formula, system, theory, remark, "Ge 3d5/2 core ionization energy (relative to the vacuum level of the surface with no adsorbate, calibrated using one experimental peak) [eV]", germanium 3d5/2 core-electron binding energy shift (ΔCEBE) from the same level in the substrate [eV], initial-state Ge 3d5/2 chemical shift referenced to the substrate signal [eV], final-state component of the Ge 3d5/2 CLS (referenced to the substrate line) [eV]
"bare Ge(100), with buckled dimers (p(2×2))", "surface Ge atom (bonded to 2 Ge, and to O of the adsorbate; 0.2 Å above the adsorbate-free surface's top heavy atom) beside adsorbed atomic O, coverage 0.78 per nm²", r²SCAN ΔSCF on r²SCAN+rVV10 geometries, a 3p hole stands in for the 3d one; a bond of the surface opens, 33.85, 0.05, -0.26, 0.31